{"formula": "lithium copper antimonide (Li2CuSb)", "sg": "F-43m", "xc": "HSE06", "calculated band gap [eV]": 0.94}
{"formula": "Ge2TeSe", "sg": "Pm", "xc": "HSEsol", "calculated band gap [eV]": 0.54}